Calculated properties

r2SCAN+rVV10 run on InAl₂Sb₃ (Cc, #9) finished: shear modulus of elasticity = 29 GPa, Young's modulus E = 73 GPa
r2SCAN+rVV10 run on ordered MoTe₁.₅Se₀.₅ (P3m1, #156) finished: ρ = 7.44 g/cm3, E_compound − E_competing phases = 21 meV/atom, E_coh = 4.10 eV per atom
r²SCAN run on Ba₃Sn₂ (R-3, #148), (10-11) slab finished: electron work function = 2.59 eV
band alignment in G0W0 (on r2SCAN's bands) run on SrSm₂S₂F₄ (I4/mmm, #139), (001) slab (remark: about 1.2 eV more on a face of like energy) finished: lesser of the water reduction and oxidation margins at pH 7 from G_0W_0 band edges of the most stable face = -0.29 eV
r²SCAN run on CdZn31O16Se16 (C2), (310) surface finished: γ_surf = 0.63 J m⁻²
HSE06 run on Zn₈PtSc₁₅O₃₂ (C2/m, #12) finished: ρ = 4.75 g/cm3, E_compound − E_competing phases = 49 meV/atom
r2SCAN+U run on Rb₂MnF₆ (P6₃mc, #186), neutral Mn monovacancy finished: change in net spin moment caused by a single vacancy = -1 μB
r²SCAN run on TiW2Re (Immm) finished: cell volume per atom = 15.5 Å3/atom